The reaction SiCl4 → SiCl3* + Cl* on amorphous HfO2 with 6.7 OH per nm² (1.19 nm² cell) was studied in r2SCAN+rVV10 (remark: one patch of a glass that a learned potential made), where its d<sub>TS</sub>(Si–O) of the bond formed in the reaction equals 1.74 angstrom, its d<sub>TS</sub>(Cl–Hf) of the bond formed in the reaction equals 2.64 angstrom, its d<sub>TS</sub>(Si–Cl) of the bond cleaved in the reaction equals 3.18 angstrom and its lower bound on the imaginary frequency of the transition state equals 56 cm^-1.
Within r2SCAN+rVV10, the reaction SiCl4 → SiCl3* + Cl* (with one of the surface's OH pulled off it and onto the Si in the product's settled form, so that the unit has no bond to the surface) on non-crystalline Al<sub>2</sub>O<sub>3</sub> with 7.2 surface OH groups per square nanometer (1.11 nm² supercell) (remark: one patch of a glass that a learned potential made; other bonds change too; the slab has a lower form) is found to have a d<sub>TS</sub>(Si–O) of the bond formed in the reaction of 1.68 angstrom, a d<sub>TS</sub>(Cl–Al) of the bond formed in the reaction of 2.98 angstrom, a d<sub>TS</sub>(Si–Cl) of the bond cleaved in the reaction of 2.73 angstrom and a lower bound on the imaginary frequency of the transition state of 97 cm^-1.